DFT results

When the band of the bend of OH bonded to Si (mixed with the C-C stretch of CH3 bonded to C; the lower in wavenumber of 2 such; 2 modes per cell) at the reacting site after the step O-SiMe3* + SiH2(NEt2)2 → O-SiH2(NEt2)* + SiMe3(NEt2) (earlier: SiMe3(NMe2) binds at O-H and loses NMe2 as HNMe2) on α-cristobalite SiO2(101) with 4.9 single silanols per nm² (1.6 nm² cell) is calculated with r²SCAN+rVV10 (remark: such values missed their lab check in r2SCAN+rVV10; the product may have lower forms), the lowest harmonic normal-mode frequency within the band is 1025 cm⁻¹, the position of the band's highest-lying mode in the harmonic approximation is 1034 cm⁻¹, the harmonic vibrational frequency for an electric field normal to the surface is 1033 cm⁻¹ and the harmonic wavenumber for an electric field parallel to the surface is 1027 cm⁻¹.